Computed values

HSE12s gives the (010) surface of Li2O (Pnma) (4.6 Å film) a valence band maximum below the vacuum level of 4.86 eV.

DFT (LDA) predicts that a (001) surface slab of Ge1 La4 Sb1 (film thickness ~9 Å, plane indexed on the ordered lattice, Bi replacing the outermost Sb atoms) has a workfunction of 3.88 eV.

DFT-PBEsol predicts that Ag1 Al5 Ti4 (P4/mmm) has a heat of formation of -0.36 eV/atom.

MACE-MPA-0+D3(BJ) (machine-learned potential) predicts that Li_Ta in Ba2 La1 O6 Ta1 (R-3) (1 of 4 replaced) has an energy of substitution of 12.57 eV.

DFT-HSE06 predicts that hexagonal YGaO3 (P63cm) has a computed bandgap of 4.76 eV.

TASK gives the (010) surface of I1 S2 Sb1 Sr1 (P21/m) (slab thickness = 15.7 Å) a valence band maximum below the vacuum level of 5.38 eV.

DFT-PBEsol gives the (110) surface of Fe2 Mn1 Ni1 (P4mm) (slab thickness = 3.4 Å) a net spin moment of 2.48 μB per atom.

DFT-r2SCAN gives Zr substituting for V in VCr2AlB4 (Pmmm) (1 in 4) a length of lattice vector a of 2.962 Å, a cell parameter along the b axis of 2.996 Å, a cell length c of 8.108 Å, a doped-site bond distance d_avg, averaged over the 12 nearest neighbours of 2.365 Å and a per-atom volume change ΔV/V_0 of 3.243 %.

DFT-PBEsol gives the (010) surface of B2 Ni1 W2 (Immm) (slab thickness = 4.5 Å) (remark: doubtful) a workfunction of 5.05 eV.

DFT-PBEsol predicts that Ba1 Ni2 Si1 (P63/mmc) has a D(E) averaged from about 0.2 eV below to about 0.2 eV above E_F of 0.759 states/eV per atom, a Hill shear modulus of 29.80 GPa, a VRH-averaged elastic modulus E of 79.55 GPa, a C11 of 170.6 GPa, a C12 of 65.98 GPa and a C13 of 36.83 GPa.

DFT-PBEsol gives Mg12 S10 Se1 Te1 (C2) an atomic volume of 23.6 Å³ per atom.

DFT-PBEsol gives Ta3MoAs3P (Cm) a compression modulus of 200 GPa.